{"compound": "Ba2In2O5", "space_group": "Ima2", "system": "silicon at the indium position (Si_In) (6-fold site), 1 out of 8", "method": "PET-MAD-S 1.6 (machine-learned potential)", "substitution energy [eV]": -1.85}
{"compound": "V2GaC MAX phase", "system": "iron at the gallium position (Fe_Ga), 1 out of 8", "method": "PBEsol", "substitution energy [eV]": 1.27}
{"compound": "YAu2Ga2", "space_group": "I4/mmm", "system": "aluminum at the gallium position (Al_Ga), 1 out of 10", "method": "PET-OMAD-S (machine-learned potential)", "substitution energy [eV]": -0.30}
{"compound": "NbSnPtS6", "space_group": "P3m1", "system": "chromium at the platinum position (Cr_Pt), 1 out of 4", "method": "r2SCAN", "remark": "doubtful: it includes the strain energy of another functional's geometry", "substitution energy [eV]": -0.52}
{"compound": "Ga4As3Sb", "space_group": "Pmm2", "system": "tin at the arsenic position (Sn_As) (site 1 of 2), 1 out of 12", "method": "r2SCAN+D3(BJ)-ATM", "remark": "doubtful", "substitution energy [eV]": 1.43}
{"compound": "orthorhombic LaVO3", "system": "phosphorus at the oxygen position (P_O) (5-fold site), 1 out of 24", "method": "HSE06", "remark": "not the ground state", "substitution energy [eV]": 6.87}
{"compound": "La4GeTe3", "space_group": "Cmmm", "system": "arsenic at the germanium position (As_Ge), 1 out of 4", "method": "rMS-RPBEl", "remark": "doubtful: it includes the strain energy of another functional's geometry", "substitution energy [eV]": -1.24}
{"compound": "LaPt4CuGa2", "space_group": "R-3m", "system": "Zn substituting for Ga, 1 in 8", "method": "MS-PBEl", "remark": "doubtful: it includes the strain energy of another functional's geometry", "substitution energy [eV]": 0.66}
{"compound": "Nb2B3", "space_group": "C2/c", "system": "gallium at the boron position (Ga_B) (site 1 of 3), 1 out of 30", "method": "MACE-MPA-0 (machine-learned potential)", "substitution energy [eV]": 3.40}
{"compound": "Ni4CuIn", "space_group": "F-43m", "system": "Ag substituting for Ni, 1 in 16", "method": "r2SCAN", "remark": "not the ground state; doubtful", "substitution energy [eV]": 1.07}
{"compound": "Ca2Al2O5", "space_group": "Ima2", "system": "palladium at the calcium position (Pd_Ca), 1 out of 8", "method": "HSE06", "substitution energy [eV]": 6.74}
{"compound": "Y4As3Te", "space_group": "Pmmm", "system": "phosphorus at the tellurium position (P_Te), 1 out of 4", "method": "PBEsol", "remark": "doubtful", "substitution energy [eV]": -0.66}